Simulation summary

[AM05] La2YBiTe2 (No. 44) (remark: doubtful: it includes the strain energy of another functional's geometry): formation energy = -1.3 eV/atom
[r²SCAN] UNi6Ge6 (No. 191): formation energy = -0.2 eV/atom
[r²SCAN] Hf5W2 (No. 166): formation energy = 0.2 eV/atom
[PBEsol] Cu2Nb2SeS5 (No. 8): formation energy = -0.8 eV/atom
[HSE06] TiIrRhGa (No. 119): formation energy = -1.1 eV/atom
[r²SCAN] MgPtF6 (No. 163): formation energy = -2.4 eV/atom
[SevenNet-0 (machine-learned potential)] Sr3Sc2ZrO9 (P-3m1): formation energy = -3.0 eV/atom
[rVV10] ScAl2B5N8 (No. 156): formation energy = -0.5 eV/atom
[LDA] Co2AgS4 (Fd-3m) (remark: doubtful: it includes the strain energy of another functional's geometry): formation energy = -0.5 eV/atom
[PBEsol] Ca2Au4GaGe3 (P-4m2): formation energy = -0.5 eV/atom
[RPA@r2SCAN] V2WNb2 (No. 166): formation energy = 0.0 eV/atom
[r2SCAN+rVV10] Re2Ag (No. 69): formation energy = 0.5 eV/atom